First-principles data

Calculations on the reaction O-H* + MoO2Cl2 → O-MoO2Cl* + HCl at a full inhibitor layer of trimethoxy(propyl)silane (bound by Si(nPr)(OMe)3 + H* → SiC5H13O2* + CH4O; 2.8 per nm²), less one molecule per cell, on a-SiO₂ with a surface OH coverage of 4.1 per nm² (cell footprint 1.45 nm², gas pressure set to 10 Pa) with transition-state theory on optB88-vdW//r2SCAN+rVV10 (remark: not checked against measurements; one patch of a glass that a learned potential made; the slab has a lower form; with estimated vibrations) yield an activation energy for reaction out of the adsorbed state from the Arrhenius equation at 400 °C of 0.87 eV, a lg(k/s⁻¹) for the reaction starting from the adsorbed state, 400 °C of 6.7, a log kb (base 10, backward reaction, s⁻¹) at 400 °C of 7.6, a kB T² d ln k_des/dT for the gaseous product at 400 °C of 0.41 eV, a log10(k_des/s⁻¹) of the gaseous product at 400 °C of 12.2 and a decadic logarithm of the reaction probability per incident molecule at 400 °C of -3.9.

With transition-state theory on r2SCAN+rVV10, we obtain for the reaction MoO2Cl2 → MoOCl2* + O* at a full inhibitor layer of pyridine (bound by pyridine → C5H4N* + ½ H2; 4.7 per nm²) on W(110) (clean surface) (cell footprint 1.48 nm², gas pressure set to 10 Pa) (remark: not checked against measurements; from a constrained structure, not a true saddle; the adsorbed precursor is ionized, so this holds only at about one per cell; the inhibitors move aside, over an unknown barrier; the rate leaves out the wait in a deeper state, so may be far too fast; the top may be a constrained point on the way into the layer; with estimated vibrations) an activation energy for reaction out of the adsorbed state from the Arrhenius equation at 400 °C of 0.29 eV, a lg(A/s⁻¹) for the forward reaction of the adsorbed reactant, T = 400 °C of 12.0, a lg(k/s⁻¹) for the reaction starting from the adsorbed state, 400 °C of 9.8 and a log10 of the forward rate per site in s⁻¹ at 400 °C, ignoring the reverse reaction of 3.8.

With transition-state theory on r2SCAN+rVV10, we obtain for the reaction N-H* + Hf(NEtMe)4 → N-Hf(NEtMe)3* + HNEtMe (Hf(NEtMe)4 = tetrakis(ethylmethylamido)hafnium) on amorphous Si3N4 with 4.3 NH2 and 4.3 NH per nm² (2.33 nm² cell, gas at 10 Pa) (remark: this method missed its lab check on sticking probabilities; its edge-sharing tetrahedra may be unusually reactive; one patch of a glass that a learned potential made; the slab has a lower form) an activation energy for reaction out of the adsorbed state from the Arrhenius equation at 250 °C of 0.40 eV, a lg(A/s⁻¹) for the forward reaction of the adsorbed reactant, T = 250 °C of 12.5, a lg(k/s⁻¹) for the reaction starting from the adsorbed state, 250 °C of 8.6, a log kb (base 10, backward reaction, s⁻¹) at 250 °C of 9.3 and a decadic logarithm of the reaction probability per incident molecule at 250 °C of -1.7.